DFT results

According to DFT-LDA, an α-In2Se3-type monolayer of GaInTe3 (Te-Ga-Te-In-Te from the bottom) (relaxed from a polar start, fourfold metal below and sixfold above) (remark: not checked against measurements) has an a-axis lattice constant of 4.168 Å, an out-of-plane distance Δz between the two surface atomic planes of 7.01 Å, a central-anion displacement above the metal mid-height of 0.370 Å, an out-of-plane 2D polarization (positive upward) of -8.16 pC/m and a step in the planar-averaged electrostatic potential, upper vacuum minus lower of -0.921 V.
At the DFT-LDA level, a parallel bilayer of GaSe-type AlSe on GaSe sliding from AbbA BccB to AbbA CaaC stacking (site letters run upward, cations lowercase and anions uppercase, layers constrained to equal in-plane lattice constants) (remark: not checked against measurements) shows an a-axis lattice constant of 3.701 Å, a change in the electrostatic potential rise from the vacuum below to the vacuum above of 31.5 mV, a switchable 2D polarization (half the absolute change in out-of-plane dipole moment per unit area) of 0.139 pC/m, a sliding barrier (out of AbbA CaaC stacking) of 13.76 meV per unit cell, a sliding barrier per area (out of AbbA CaaC stacking) of 1.160 meV/Å² and a sliding barrier (out of AbbA BccB stacking) of 12.81 meV per unit cell.
According to rev-vdW-DF2, an antiparallel bilayer of H-WTe2 on SnS2 sliding from AbC AcA to AbC BaB stacking (site letters run upward, cations lowercase and anions uppercase, layers constrained to equal in-plane lattice constants) (remark: not checked against measurements) has an a-axis lattice constant of 3.596 Å.
At the optB86b-vdW level, a bilayer of ZrSSe (Se-Zr-S from the bottom) on ZrSSe (S-Zr-Se from the bottom) sliding from AbC AcB to AbC BaC stacking (sites labeled bottom to top, uppercase for anions and lowercase for cations) (remark: not checked against measurements) shows a lattice constant (fixed at the monolayer value) of 3.708 Å, a change in the electrostatic potential rise from the vacuum below to the vacuum above of -185.6 mV, a switchable 2D polarization (half the absolute change in out-of-plane dipole moment per unit area) of 0.822 pC/m, a 2D elastic tensor component C11 of one layer of 72.4 N/m and a 2D elastic tensor component C12 of one layer of 14.6 N/m.
According to r2SCAN meta-GGA, single-layer CuLaP2Se6 with the CuInP2S6 structure (relaxed from a polar starting point, upward polarization) (remark: not checked against measurements; another form is lower than the polar one) has an a-axis lattice constant of 6.634 Å, an out-of-plane distance Δz between the two surface atomic planes of 3.55 Å, an out-of-plane 2D polarization (positive upward) of 0.440 pC/m and a step in the planar-averaged electrostatic potential, upper vacuum minus lower of 0.050 V.
At the r2SCAN meta-GGA level, single-layer α-In2Se3-structured Ga2SSe2 with atomic planes Se/Ga/S/Ga/Se from the bottom up (polar initial geometry, 4-coordinated metal lower and 6-coordinated metal upper, then relaxed) (remark: not checked against measurements; another form is lower than the polar one) shows an a-axis lattice constant of 3.748 Å, an out-of-plane distance Δz between the two surface atomic planes of 6.09 Å, a central-anion displacement above the metal mid-height of 0.342 Å, an out-of-plane 2D polarization (positive upward) of -12.07 pC/m and a step in the planar-averaged electrostatic potential, upper vacuum minus lower of -1.364 V.
At the rev-vdW-DF2 level, an antiparallel bilayer of CdI2-type PbBr2 sliding from AbC AcB to AbC BaC stacking (sites labeled bottom to top, uppercase for anions and lowercase for cations) (remark: not checked against measurements) shows a lattice constant (fixed at the monolayer value) of 4.374 Å, a change in the electrostatic potential rise from the vacuum below to the vacuum above of 48.5 mV, a switchable 2D polarization (half the absolute change in out-of-plane dipole moment per unit area) of 0.215 pC/m, a 2D elastic tensor component C11 of one layer of 15.7 N/m and a 2D elastic tensor component C12 of one layer of 4.1 N/m.
At the DFT-LDA level, a bilayer of H-MoSeTe (Se-Mo-Te from the bottom) sliding from AbA BcB to AbA CaC stacking (sites labeled bottom to top, uppercase for anions and lowercase for cations) (remark: not checked against measurements) shows a lattice constant (fixed at the monolayer value) of 3.355 Å, a change in the electrostatic potential rise from the vacuum below to the vacuum above of 141.7 mV, a switchable 2D polarization (half the absolute change in out-of-plane dipole moment per unit area) of 0.627 pC/m, an E_b for sliding out of AbA BcB stacking of 29.39 meV per unit cell, a sliding barrier per area (out of AbA BcB stacking) of 3.015 meV/Å² and a sliding barrier E_b from the AbA CaC state of 17.16 meV per unit cell.
At the optB86b-vdW level, a 4-layer stack of MoSi2N4 in AbBcBbA BcCaCcB CaAbAaC BcCaCcB stacking (sites labeled bottom to top, uppercase for anions and lowercase for cations) (remark: not checked against measurements) shows a lattice constant (fixed at the monolayer value) of 2.903 Å, a potential step (top vacuum minus bottom vacuum) of 138.3 mV and an out-of-plane 2D polarization (positive upward) of 1.225 pC/m.
At the DFT-LDA level, an antiparallel heterostructure with MgBr2 as the upper layer and GaSe as the lower layer, going from AbbA BaC to AbbA CbA stacking by sliding (site letters run upward, cations lowercase and anions uppercase, layers constrained to equal in-plane lattice constants) (remark: not checked against measurements) shows an a-axis lattice constant of 3.723 Å, a change in the electrostatic potential rise from the vacuum below to the vacuum above of 28.5 mV, a switchable 2D polarization (half the absolute change in out-of-plane dipole moment per unit area) of 0.126 pC/m, a sliding energy barrier out of the AbbA CbA stacking of 11.16 meV per unit cell, a sliding barrier per area (out of AbbA CbA stacking) of 0.930 meV/Å² and an E_b for sliding from AbbA BaC stacking of 11.00 meV per unit cell.
According to optB86b-vdW, a bilayer of H-MoSTe (Te-Mo-S from the bottom) on MoSe2 sliding from AbA BcB to AbA CaC stacking (site letters run upward, cations lowercase and anions uppercase, layers constrained to equal in-plane lattice constants) (remark: not checked against measurements) has an a-axis lattice constant of 3.314 Å, a change in the electrostatic potential rise from the vacuum below to the vacuum above of 77.1 mV and a switchable 2D polarization (half the absolute change in out-of-plane dipole moment per unit area) of 0.341 pC/m.
According to rev-vdW-DF2, a bilayer of GaSe-type Ga2SSe (S-Ga-Ga-Se from the bottom) on PtSe2 sliding from AbC AccA to AbC BaaB stacking (site letters run upward, cations lowercase and anions uppercase, layers constrained to equal in-plane lattice constants) (remark: not checked against measurements) has an a-axis lattice constant of 3.702 Å, a change in the electrostatic potential rise from the vacuum below to the vacuum above of -94.5 mV and a switchable 2D polarization (half the absolute change in out-of-plane dipole moment per unit area) of 0.418 pC/m.
According to r2SCAN+rVV10, a bilayer of GaSe-type GaInTe2 (Te-In-Ga-Te from the bottom) on GaSe-type GaInTe2 (Te-Ga-In-Te from the bottom) sliding from AbbA BccB to AbbA CaaC stacking (sites labeled bottom to top, uppercase for anions and lowercase for cations) (remark: not checked against measurements) has a lattice constant (fixed at the monolayer value) of 4.176 Å, a magnitude of the electrostatic potential step across a lone GaSe-type GaInTe2 layer on this lattice of 0.125 V, a change in the electrostatic potential rise from the vacuum below to the vacuum above of 51.5 mV, a switchable 2D polarization (half the absolute change in out-of-plane dipole moment per unit area) of 0.228 pC/m, an interlayer binding energy of 14.56 meV/Å^2 and an interlayer slip barrier of 18.56 meV per unit cell.
According to r2SCAN+rVV10, a bilayer of SnSSe (Se-Sn-S from the bottom) on SnS2 sliding from AbC AbC to AbC BcA stacking (sites lettered from the bottom, anions in capitals, strained to a common lattice) (remark: not checked against measurements) has an a-axis lattice constant of 3.694 Å, a SnS2 layer biaxial strain of 1.07 %, a biaxial lattice strain of the SnSSe layer (Se-Sn-S upward from the bottom) of -1.12 %, an unsigned potential step across a free-standing SnSSe layer on this lattice of 0.303 V, a change in the electrostatic potential rise from the vacuum below to the vacuum above of -41.5 mV and a switchable 2D polarization (half the absolute change in out-of-plane dipole moment per unit area) of 0.184 pC/m.
According to optB86b-vdW, a bilayer of α-In2Se3-type Al2Se3 (fourfold side down) sliding from AbBcA BcCaB to AbBcA CaAbC stacking (sites labeled bottom to top, uppercase for anions and lowercase for cations) (remark: not checked against measurements) has a lattice constant (fixed at the monolayer value) of 3.761 Å.
At the optB86b-vdW level, an antiparallel bilayer of GaSe-type AlSe on HfSe2 sliding from AbC AccA to AbC BaaB stacking (site letters run upward, cations lowercase and anions uppercase, layers constrained to equal in-plane lattice constants) (remark: not checked against measurements) shows an a-axis lattice constant of 3.740 Å, a change in the electrostatic potential rise from the vacuum below to the vacuum above of -85.1 mV and a switchable 2D polarization (half the absolute change in out-of-plane dipole moment per unit area) of 0.377 pC/m.
According to optB86b-vdW, a bilayer of GaSe-type In2SSe (Se-In-In-S from the bottom) on GaSe-type In2SSe (S-In-In-Se from the bottom) sliding from AbbA BccB to AbbA CaaC stacking (sites lettered from the bottom, anions in capitals) (remark: not checked against measurements) has a lattice constant (fixed at the monolayer value) of 3.945 Å, a change in the electrostatic potential rise from the vacuum below to the vacuum above of 30.6 mV, a switchable 2D polarization (half the absolute change in out-of-plane dipole moment per unit area) of 0.135 pC/m, a 2D elastic tensor component C11 of one layer of 56.0 N/m and a 2D elastic tensor component C12 of one layer of 15.7 N/m.
According to r2SCAN+rVV10, an antiparallel bilayer of CdI2-type ZnBr2 on PtSe2 sliding from AbC AcB to AbC BaC stacking (site letters run upward, cations lowercase and anions uppercase, layers constrained to equal in-plane lattice constants) (remark: not checked against measurements) has an a-axis lattice constant of 3.701 Å, a PtSe2 layer biaxial strain of 0.36 %, a biaxial strain of the CdI2-type ZnBr2 layer of -0.63 %, a change in the electrostatic potential rise from the vacuum below to the vacuum above of -72.6 mV, a switchable 2D polarization (half the absolute change in out-of-plane dipole moment per unit area) of 0.321 pC/m and an interlayer binding energy in AbC BaC stacking of 14.94 meV/Å^2.
According to optB86b-vdW, a bilayer of GaSe-type GaInS2 (S-Ga-In-S from the bottom) on SnS2 sliding from AbC AccA to AbC BaaB stacking (site letters run upward, cations lowercase and anions uppercase, layers constrained to equal in-plane lattice constants) (remark: not checked against measurements) has an a-axis lattice constant of 3.696 Å, a change in the electrostatic potential rise from the vacuum below to the vacuum above of -63.0 mV, a switchable 2D polarization (half the absolute change in out-of-plane dipole moment per unit area) of 0.279 pC/m and an ideal interlayer shear strength for sliding from AbC AccA stacking of 334 MPa.
According to optB86b-vdW, a bilayer of α-In2Se3-type Ga2Te3 (fourfold side down) on α-In2Se3-type Ga2Te3 (fourfold side up) sliding from AcBbA BaAcB to AcBbA CbBaC stacking (sites labeled bottom to top, uppercase for anions and lowercase for cations) (remark: not checked against measurements; a layer's own planes slip at some shifts, so it may keep its form only by symmetry) has a lattice constant (fixed at the monolayer value) of 4.109 Å.
According to DFT-LDA, a bilayer of GaSe-type Ga2SSe (S-Ga-Ga-Se from the bottom) on GaSe sliding from AbbA BccB to AbbA CaaC stacking (sites lettered from the bottom, anions in capitals, strained to a common lattice) (remark: not checked against measurements) has an a-axis lattice constant of 3.662 Å, a change in the electrostatic potential rise from the vacuum below to the vacuum above of 43.3 mV, a switchable 2D polarization (half the absolute change in out-of-plane dipole moment per unit area) of 0.191 pC/m, a sliding barrier (out of AbbA BccB stacking) of 16.31 meV per unit cell, a sliding barrier per area (out of AbbA BccB stacking) of 1.404 meV/Å² and a sliding barrier (out of AbbA CaaC stacking) of 13.37 meV per unit cell.
According to DFT-LDA, a bilayer of PtSSe (Se-Pt-S from the bottom) on HfS2 sliding from AbC AbC to AbC BcA stacking (sites lettered from the bottom, anions in capitals, strained to a common lattice) (remark: not checked against measurements) has an a-axis lattice constant of 3.580 Å, a change in the electrostatic potential rise from the vacuum below to the vacuum above of 68.8 mV, a switchable 2D polarization (half the absolute change in out-of-plane dipole moment per unit area) of 0.305 pC/m, a barrier for layer sliding away from the AbC AbC registry of 32.24 meV per unit cell, an area-normalised sliding barrier from the AbC AbC stacking of 2.904 meV/Å^2 and a sliding activation energy out of AbC BcA stacking of 6.19 meV per unit cell.
According to DFT-LDA, 6L WS2 with layer sequence AbA–BcB–CaC–BcB–AbA–BcB (bottom to top) (sites labeled bottom to top, uppercase for anions and lowercase for cations) (remark: not checked against measurements) has a lattice constant (fixed at the monolayer value) of 3.131 Å, a potential step (top vacuum minus bottom vacuum) of -81.5 mV and an out-of-plane 2D polarization (positive upward) of -0.722 pC/m.
According to optB86b-vdW, a bilayer of MoSiGeN4 (N-Ge-N-Mo-N-Si-N from the bottom) on MoSiGeN4 (N-Si-N-Mo-N-Ge-N from the bottom) sliding from AbBcBbA BcCaCcB to AbBcBbA CaAbAaC stacking (sites labeled bottom to top, uppercase for anions and lowercase for cations) (remark: not checked against measurements) has a lattice constant (fixed at the monolayer value) of 2.953 Å, a change in the electrostatic potential rise from the vacuum below to the vacuum above of -167.1 mV, a switchable 2D polarization (half the absolute change in out-of-plane dipole moment per unit area) of 0.740 pC/m, a maximum shear stress along the interlayer sliding path of 498 MPa, a 2D elastic tensor component C11 of one layer of 489.2 N/m and a 2D elastic tensor component C12 of one layer of 146.4 N/m.